DFT results

r²SCAN+rVV10 gives the reaction O-V(C5H5)* + H2O → O-V(OH)* + CpH (co-reactant's ligand exchange; following O-H* + VCp2 → O-V(C5H5)* + CpH; the grafted V is bonded to one O and one OH of the surface) on α-cristobalite SiO2(101) with 4.9 single Si-OH groups per nm² (lateral cell area of 1.63 nm²) a length of the new V-O bond in the product of 1.89 Å and a length of the new H-O bond in the product of 0.97 Å.